Computed values

DFT-PBEsol predicts that CuGe₂P₃ in Imm2 has a B_0 of 88 GPa. In the lab, CuGe2P3 (E1, F-43m) shows a bulk modulus of 86.7 GPa.

DFT-PBEsol gives AlGaK₂O₄ in P2/m a B_0 of 124 GPa.

DFT-PBEsol gives BeCd5Se2Te4 in P3m1 a B_0 of 46 GPa.

DFT-PBEsol gives Zr2MoRh in P4/mmm a B_0 of 173 GPa.

DFT-PBEsol gives Al₃NiRhIrZr₃ in P-6 a B_0 of 162 GPa.

DFT-PBEsol gives SnInAu in P6₃mc a B_0 of 66 GPa.

SevenNet-l3i5+D3(BJ) (machine-learned potential) gives ScLuCCl₂ in P2/m a B_0 of 38 GPa.

DFT-HSE06 gives Y₂ZnMg₃Si₄ in Fmmm a B_0 of 77 GPa.

DFT-PBEsol gives Be5STe4 in Imm2 a B_0 of 65 GPa.

PET-OMat-S+D3(BJ) (machine-learned potential) predicts that BaCdPH in P63mc has a B_0 of 47 GPa.

HISS predicts that Nb2GaSb3 in P-4m2 has a B_0 of 136 GPa.

DFT-PBEsol predicts that aluminum orthovanadate in C2/m has a B_0 of 159 GPa.

PET-OMat-S (machine-learned potential) predicts that Ni₂CoMn₃ in Pmmm (remark: not the ground state) has a B_0 of 51 GPa.

DFT-PBEsol gives Pt₂Nb in I4/mmm a B_0 of 263 GPa.

DFT-PBEsol predicts that NbVRuC in P-3m1 has a B_0 of 262 GPa.

rev-vdW-DF2 predicts that LiSeAsS in Pm has a B_0 of 34 GPa.